Simulation summary

| crystal | system | functional | remark | Gibbs energy of the product complex relative to the separated reactants (25 °C) [kJ/mol] |
|---|---|---|---|---|
| In-O cleavage by HCl(aq) in a model of In silicate (cluster: [In(OH)$_{3}$-OSi(OH)$_{3}$]⁻) | 3 further explicit waters, etchant at 1 mol/L, its parts already together, a path on which the metal first binds the new group | LC-ωPBE-D3(BJ)/SMD//B3LYP-D4 | this method missed its lab check; includes the metal's uptake of water; the metal may hold too few waters; forms with a further bridge, which can be much lower, were left out | -54.7 |
| reaction Si(OH)$_{3}$-OZr(OH)$_{3}$ + HF + H$_{3}$O⁺ (aqueous Si–O cleavage, Zr silicate cluster model) | 3 further explicit waters, etchant at 1 mol/L, its parts already together, associative path | ωB97M-V/SMD//B3LYP-D4 | this method missed its lab check; includes the metal's uptake of water; the metal may hold too few waters; forms with a further bridge, which can be much lower, were left out | -74.1 |
| the aqueous cleavage of the Si-N bond of Si(NH2)2F-NHSiH3 (a cluster model of silicon nitride) by H3PO4 | no further explicit waters, etchant at 1 mol/L, associative path | ωB97M-V/SMD//B3LYP-D4 | this method missed its lab check | -59.6 |
| aqueous SiF$_{3}$-OSi(OH)F$_{2}$ + HF$_{2}$⁻ reaction (Si–O cleavage, SiO$_{2}$ cluster model) | 3 further explicit waters, etchant at 1 mol/L, associative path | ωB97M-V/SMD//B3LYP-D4 | this method missed its lab check | -67.0 |
| cleavage of the Y–O bond by H$_{3}$PO$_{4}$ in water for the Y(OH)F(H$_{2}$O)-OY(OH)$_{2}$(H$_{2}$O) cluster model of Y$_{2}$O$_{3}$ | 3 further explicit waters, etchant at 1 mol/L, a path on which the metal first binds the new group | ωB97M-V/C-PCM//B3LYP-D4 | this method missed its lab check; includes the metal's uptake of water; the metal may hold too few waters; forms with a further bridge, which can be much lower, were left out | -180.4 |
| Si-H bond cleavage in Si(SiH$_{3}$)(OH)$_{2}$-H (Si cluster model) by aqueous F⁻ | 3 further explicit waters, etchant at 1 mol/L, associative path | r2SCAN-D4/SMD//B3LYP-D4 | this method missed its lab check | -77.1 |
| attack of HF$_{2}$⁻ on Si(OH)$_{3}$-OAl(OH)$_{2}$(H$_{2}$O) (a cluster representing aluminum silicate) that breaks the Si–O bond in water | 3 further explicit waters, etchant at 1 mol/L, associative path | ωB97M-V/C-PCM//B3LYP-D4 | this method missed its lab check; includes the metal's uptake of water; the metal may hold too few waters; forms with a further bridge, which can be much lower, were left out | -15.5 |
| aqueous cleavage of the Si-O bond of Si(OH)2-O in the ring Si(OH)2O(SiH2O)4 (a cluster model of SiO2) by acid hydrolysis with H3O⁺ | 3 further explicit waters, etchant at 1 mol/L, associative path | r2SCAN-D4/SMD//B3LYP-D4 | this method missed its lab check; probably too high, as the hydronium must stay beside the bond | 46.7 |
| aqueous oxidation of the Si-Si bond of SiH2-SiH2 in the ring SiH2(SiH2)3 (a cluster model of amorphous silicon) by HO2⁻ | 3 further explicit waters, etchant at 1 mol/L, multistep oxidation | DLPNO-CCSD(T)/CBS//B3LYP-D4 plus ωB97M-V/SMD solvation | this method missed its lab check | -546.2 |
| aqueous cleavage of the Sn-O bond of Sn(OH)3-OGa(OH)2(H2O) (a cluster model of an oxide of In, Ga, Zn or Sn, such as IGZO or ITO) by oxalic acid | 3 further explicit waters, etchant at 1 mol/L, a path on which the metal first binds the new group | ωB97M-V/SMD//B3LYP-D4 | this method missed its lab check; includes the metal's uptake of water; the metal may hold too few waters; forms with a further bridge, which can be much lower, were left out | -93.0 |
| aqueous cleavage of the Si-O bond of Si(OH)3-OCH3 (a cluster model of deposited SiO2) by HF2⁻ | 3 further explicit waters, etchant at 1 mol/L, associative path | PBE0-D3(BJ)/SMD//B3LYP-D4 | this method missed its lab check | -6.8 |
| aqueous cleavage of the Si-N bond of Si(OH)3-NH2 (a cluster model of silicon nitride) by water (helped by NH4⁺) | 3 further explicit waters, etchant at 1 mol/L, associative path | LC-ωPBE-D3(BJ)/SMD//B3LYP-D4 | this method missed its lab check | -27.8 |